Formula & Space group & System & Theory & Remark & Result \\
\hline
β-Si3N4 & P63/m & Mg on Si's site next to O on N's site, charge +1, spin 1, on the N site with 3 Si at a mean 1.74 Å, about C1 symmetry, nucleus: N with 2 Si at 1.74 Å and 1 Mg at 1.97 Å, with the most spin & DD-PBE0 on HSE06 geometries & - & isotropic ¹⁴N hfcc 11.7 MHz; ¹⁴N anisotropic hyperfine constant b (A∥ = a + 2b) 17.7 MHz; quadrupolar coupling constant CQ for nitrogen-14 4.78 MHz; atomic spin population (Voronoi partitioning) 0.734 electrons \\
wurtzite GaN & P63mc & interstitial N, charge +2, spin 1/2, about C1 symmetry, nucleus: N with 4 Ga at 1.88 to 1.96 Å, 3.69 Å from the atom with the most spin & r2SCAN on HSE06 geometries & in a test radical the isotropic part was over 25% off the all-electron value & isotropic ¹⁴N hfcc 6.55 MHz; ¹⁴N anisotropic hyperfine constant b (A∥ = a + 2b) 1.56 MHz \\
wurtzite AlN & P63mc & Si on Al's site, charge 0, spin 1/2, about Cs symmetry, nucleus: N with 1 Si at 1.80 Å and 3 Al at 1.90 to 1.94 Å, 1.8 Å from the atom with the most spin, mean of 2 alike & PBEsol on HSE06 geometries & this charge is never the stable one & isotropic ¹⁴N hfcc 47.6 MHz; ¹⁴N anisotropic hyperfine constant b (A∥ = a + 2b) 1.73 MHz; quadrupolar coupling constant CQ for nitrogen-14 0.93 MHz; atomic spin population (Voronoi partitioning) 0.060 electrons \\
Si2N2O & Cmc21 & B on Si's site, charge 0, spin 1/2, about C1 symmetry, nucleus: N with 3 Si at 1.71 to 1.75 Å, 2.83 Å from the atom with the most spin & PBEsol on HSE06 geometries & - & isotropic ¹⁴N hfcc 3.02 MHz; ¹⁴N anisotropic hyperfine constant b (A∥ = a + 2b) 2.20 MHz; quadrupolar coupling constant CQ for nitrogen-14 -1.89 MHz; atomic spin population (Voronoi partitioning) 0.043 electrons \\